amorphous InGaZnO4 with a low mass density of 5.24 g cm⁻³, In atom (neighbours O at 2.04, 2.08, 2.09, 2.31, 2.41 and 2.44 Å; nearest metal Zn at 2.83 Å), defect-free, quenched sample 4 | DFT-r2SCAN (remark: not checked against measurements; a learned potential made the glass) | initial-state In 1s core-level shift (CLS) from the mean In binding energy in the defect-free film -0.25 eV